First-principles data

Q: What does B3LYP-D4/C-PCM with no outer waters give for aqueous [MoO3(C6H5O)(OH)]²⁻ (distorted trigonal bipyramidal, singlet, ligand bound by 1 phenolic O; ligand, in any protonation state: phenolate)?
A: The bond length from Mo to the ligand's phenolic O is 2.232 Å, the shortest bond length from Mo to oxo is 1.751 Å, the longest bond length from Mo to oxo is 1.757 Å and the bond length from Mo to hydroxide is 1.995 Å.